Simulation summary

r²SCAN+rVV10 run on a single Pt adatom on Cu(110) under 3% of biaxial tension (remark: the adatom is metastable, as it's lower once it enters or rearranges the surface) finished: d_min(adatom–Cu) at the lowest-energy adsorption site = 2.42 Å, elevation above the unadsorbed surface's outermost atom at the energetically lowest site = 1.18 Å, net atomic charge from Bader analysis at the most stable site = -0.61 e, abs(m_s) of the adatom from Hirshfeld partitioning, lowest-energy adsorption site = 0.00 Bohr magnetons